First-principles data

Hg2Sn2SeTe3 (C2/m) / MACE-MPA-0 (machine-learned potential) / formation energy per atom -0.22 eV/atom
LuSc5Se4S4 (P-1) / r²SCAN / formation energy per atom -2.12 eV/atom